Calculated properties

At the RPBE//rev-vdW-DF2 level, the reaction SiH3CH3* → SiH2CH3* + H* on Si-terminated tetragonal WSi2(112) precovered with 16.9 F per nm² (1.24 nm² cell) (remark: the layer has a lower arrangement that the search missed; the surface itself rearranges; counts from the reactant's rearranged layer; the top may be too high, as its layer is in a higher form than the reactant's; may include a further rebuilding of the surface; it binds differently on the clean surface) shows a coverage-induced shift of the transition-state energy from its clean-surface value, both relative to the gas phase of 1.95 eV.
At the optB88-vdW//rev-vdW-DF2 level, the reaction HCHO* → HCO* + H* on Rh(111) precovered with 1.9 (Cp) per nm² (1.57 nm² cell) (remark: the same calculation in rev-vdW-DF2 missed its lab check on clean surfaces' barriers; the clean surface's cell may differ in width) shows a coverage-induced shift of the transition-state energy from its clean-surface value, both relative to the gas phase of -0.06 eV.
According to optB88-vdW//rev-vdW-DF2, the reaction TaI5* + Si* → TaI4* + SiI* on Si-terminated TaSi2(10-12) precovered with 11.8 Si per nm² (1.53 nm² cell) (remark: the same calculation in rev-vdW-DF2 missed its lab check on clean surfaces' barriers; the barrier may be too high, as the path starts above the reactants' lowest state; the surface itself rearranges; the clean surface was searched harder than the layer) has a coverage-induced shift of the transition-state energy from its clean-surface value, both relative to the gas phase of 0.57 eV.
At the r²SCAN+rVV10//rev-vdW-DF2 level, the Ru(0001) surface step CH3CH2OH(a) → CH3CH2O(a) + H(a) (1.9 MeCp/nm² preadsorbed) (surface cell area 1.59 nm²) (remark: the same calculation in rev-vdW-DF2 missed its lab check on clean surfaces' barriers; the clean surface's cell may differ in width) shows a coverage-induced shift of the transition-state energy from its clean-surface value, both relative to the gas phase of -0.09 eV.